Simulation summary

LDA run on Ni2PdSc3 (P4/mmm), (110)-oriented surface, 9.0 Å slab finished: electronic density of states near the Fermi level (within about 0.2 eV) = 0.689 states/eV per atom
r²SCAN run on Cu2Ni5Ti (I4/mmm), (100)-oriented surface, 5.4 Å slab finished: electronic density of states near the Fermi level (within about 0.2 eV) = 0.850 states/eV per atom
HSE06 run on IrZrP (P-62m), (10-10)-oriented surface, 11.0 Å slab finished: electronic density of states near the Fermi level (within about 0.2 eV) = 0.184 states/eV per atom
r²SCAN+rVV10 run on Pd3Co5 (R3m), (11-20)-oriented surface, 6.5 Å slab finished: electronic density of states near the Fermi level (within about 0.2 eV) = 0.783 states/eV per atom, spin polarization ratio near the Fermi energy = -60.52 %, largest atomic spin magnetic moment = 2.236 μ_B
r²SCAN run on NiTaP (Pnma), (100)-oriented surface, 6.0 Å slab finished: electronic density of states near the Fermi level (within about 0.2 eV) = 0.713 states/eV per atom
r²SCAN+D3(BJ) run on TaHfSe2Te2 (C2/m), nanosheet, 2-layer (remark: doubtful) finished: electronic density of states near the Fermi level (within about 0.2 eV) = 0.477 states/eV per atom
BEEF-vdW run on NiZrSi2 (Cmcm), (001)-oriented surface, 7.6 Å slab finished: electronic density of states near the Fermi level (within about 0.2 eV) = 0.503 states/eV per atom
HISS+SOC run on NbNi (P4/mmm), (110) surface, 5.7 Å film finished: electronic density of states near the Fermi level (within about 0.2 eV) = 0.783 states/eV per atom
LDA run on Bi2InY, (110)-oriented film, thickness ~9 Å, Sc replacing the outermost Y atoms (remark: doubtful) finished: electronic density of states near the Fermi level (within about 0.2 eV) = 0.592 states/eV per atom
PBEsol run on Sc2NO (C2/c), (010) surface, 12.5 Å film finished: electronic density of states near the Fermi level (within about 0.2 eV) = 0.420 states/eV per atom
LDA (VWN) run on Cu6Ag (Immm) finished: electronic density of states near the Fermi level (within about 0.2 eV) = 0.279 states/eV per atom
r²SCAN run on Rh2ScSi2 (I4/mmm), (100)-oriented surface, 7.9 Å slab finished: electronic density of states near the Fermi level (within about 0.2 eV) = 0.488 states/eV per atom
HSE06 run on Al2Zn3Cu4 (P-3m1), (10-10)-oriented surface, 7.2 Å slab (remark: doubtful: the cells may differ in a second way, such as a distortion that only some of them made, so their differences needn't come from the stated change) finished: electronic density of states near the Fermi level (within about 0.2 eV) = 0.224 states/eV per atom
r²SCAN run on Ag3CuAl3 (I4mm), (110) surface, 8.4 Å film finished: electronic density of states near the Fermi level (within about 0.2 eV) = 0.271 states/eV per atom
LDA run on SnRhY2 (P2_1/m) finished: electronic density of states near the Fermi level (within about 0.2 eV) = 0.523 states/eV per atom
r²SCAN+rVV10 run on Au3Pt (P4/mmm) finished: electronic density of states near the Fermi level (within about 0.2 eV) = 0.380 states/eV per atom, average electron speed at the Fermi level = 8.637 10⁵ m/s